At the r2SCAN level, La$_5$Ni$_2$Al$_3$ (space group Cmcm) shows a plasma frequency of 1.92 eV, a rms Fermi velocity of 2.02 ×10⁵ m/s, a resistivity times mean free path of 29.0 ×10⁻¹⁶ Ω m², a lowest plasma frequency of 1.75 eV, a highest plasma frequency of 2.12 eV and a resistivity times mean free path along best axis of 24.2 ×10⁻¹⁶ Ω m². According to r2SCAN, SmRh$_2$Ge$_2$ (space group I4/mmm) has a plasma frequency of 4.04 eV, a rms Fermi velocity of 4.46 ×10⁵ m/s, a resistivity times mean free path of 16.1 ×10⁻¹⁶ Ω m², a lowest plasma frequency of 3.39 eV, a highest plasma frequency of 5.10 eV and a resistivity times mean free path along best axis of 11.1 ×10⁻¹⁶ Ω m². At the r2SCAN level, MoNi$_6$Pd (space group P4/mmm) shows a plasma frequency of 2.33 eV, a rms Fermi velocity of 2.06 ×10⁵ m/s, a resistivity times mean free path of 20.7 ×10⁻¹⁶ Ω m², a lowest plasma frequency of 1.76 eV, a highest plasma frequency of 2.57 eV and a resistivity times mean free path along best axis of 17.9 ×10⁻¹⁶ Ω m². According to r2SCAN, Zr3Rh2Ir (space group Cmmm) has a plasma frequency of 6.09 eV, a rms Fermi velocity of 5.37 ×10⁵ m/s, a resistivity times mean free path of 7.48 ×10⁻¹⁶ Ω m², a lowest plasma frequency of 5.36 eV, a highest plasma frequency of 6.80 eV and a resistivity times mean free path along best axis of 6.14 ×10⁻¹⁶ Ω m². At the r2SCAN level, Ca$_6$Ag$_2$N (space group P2$_1$/c) shows a plasma frequency of 2.51 eV, a rms Fermi velocity of 3.92 ×10⁵ m/s, a resistivity times mean free path of 33.3 ×10⁻¹⁶ Ω m², a lowest plasma frequency of 2.35 eV, a highest plasma frequency of 2.59 eV and a resistivity times mean free path along best axis of 31.2 ×10⁻¹⁶ Ω m². At the r2SCAN level, Cu7O4(TeO4)2(SO4)2 (space group P-1) shows a plasma frequency of 0.68 eV, a rms Fermi velocity of 1.02 ×10⁵ m/s, a resistivity times mean free path of 117 ×10⁻¹⁶ Ω m², a lowest plasma frequency of 0.36 eV, a highest plasma frequency of 1.03 eV and a resistivity times mean free path along best axis of 55.7 ×10⁻¹⁶ Ω m². At the r2SCAN level, ScZrFeCo (space group F-43m) shows a plasma frequency of 3.48 eV, a rms Fermi velocity of 4.69 ×10⁵ m/s and a resistivity times mean free path of 19.9 ×10⁻¹⁶ Ω m². At the r2SCAN level, Ba$_3$Pd$_8$Pt (space group R-3m) shows a plasma frequency of 2.37 eV, a rms Fermi velocity of 2.25 ×10⁵ m/s, a resistivity times mean free path of 24.2 ×10⁻¹⁶ Ω m², a lowest plasma frequency of 1.69 eV, a highest plasma frequency of 2.65 eV and a resistivity times mean free path along best axis of 18.8 ×10⁻¹⁶ Ω m². According to r2SCAN, CaIrGa$_2$Al$_2$ (space group Pmma) has a plasma frequency of 3.81 eV, a rms Fermi velocity of 6.92 ×10⁵ m/s, a resistivity times mean free path of 24.9 ×10⁻¹⁶ Ω m², a lowest plasma frequency of 3.20 eV, a highest plasma frequency of 4.63 eV and a resistivity times mean free path along best axis of 17.9 ×10⁻¹⁶ Ω m². According to r2SCAN, TiCrCo (space group Amm2) has a plasma frequency of 2.10 eV, a rms Fermi velocity of 1.60 ×10⁵ m/s, a resistivity times mean free path of 19.7 ×10⁻¹⁶ Ω m², a lowest plasma frequency of 1.95 eV, a highest plasma frequency of 2.27 eV and a resistivity times mean free path along best axis of 18.3 ×10⁻¹⁶ Ω m². At the r²SCAN+rVV10 level, LaMn$_4$Se$_8$ (space group R-3m) shows a plasma frequency of 2.14 eV, a rms Fermi velocity of 2.83 ×10⁵ m/s, a resistivity times mean free path of 33.5 ×10⁻¹⁶ Ω m², a lowest plasma frequency of 1.59 eV, a highest plasma frequency of 2.37 eV and a resistivity times mean free path along best axis of 28.3 ×10⁻¹⁶ Ω m². At the r2SCAN level, Sc$_8$C$_3$Se$_2$ (space group C2/m) shows a plasma frequency of 2.14 eV, a rms Fermi velocity of 2.28 ×10⁵ m/s, a resistivity times mean free path of 26.0 ×10⁻¹⁶ Ω m², a lowest plasma frequency of 2.00 eV, a highest plasma frequency of 2.26 eV and a resistivity times mean free path along best axis of 24.3 ×10⁻¹⁶ Ω m². At the r2SCAN level, VFe$_4$Ir (space group C2/m) shows a plasma frequency of 4.48 eV, a rms Fermi velocity of 4.13 ×10⁵ m/s, a resistivity times mean free path of 11.0 ×10⁻¹⁶ Ω m², a lowest plasma frequency of 4.38 eV, a highest plasma frequency of 4.67 eV and a resistivity times mean free path along best axis of 9.97 ×10⁻¹⁶ Ω m². At the r2SCAN level, Ca$_5$RhPd$_4$ (space group P4/mmm) shows a plasma frequency of 4.42 eV, a rms Fermi velocity of 7.07 ×10⁵ m/s, a resistivity times mean free path of 18.7 ×10⁻¹⁶ Ω m², a lowest plasma frequency of 3.84 eV, a highest plasma frequency of 5.41 eV and a resistivity times mean free path along best axis of 13.3 ×10⁻¹⁶ Ω m². According to r2SCAN, Ca$_3$Cu$_6$P$_5$ (space group Pmmn) has a plasma frequency of 2.95 eV, a rms Fermi velocity of 4.18 ×10⁵ m/s, a resistivity times mean free path of 25.5 ×10⁻¹⁶ Ω m², a lowest plasma frequency of 1.76 eV, a highest plasma frequency of 3.69 eV and a resistivity times mean free path along best axis of 16.6 ×10⁻¹⁶ Ω m². According to r2SCAN, RuIrO$_4$ (space group I4$_1$md) has a plasma frequency of 1.98 eV, a rms Fermi velocity of 2.77 ×10⁵ m/s, a resistivity times mean free path of 39.5 ×10⁻¹⁶ Ω m², a lowest plasma frequency of 1.42 eV, a highest plasma frequency of 2.21 eV and a resistivity times mean free path along best axis of 35.7 ×10⁻¹⁶ Ω m².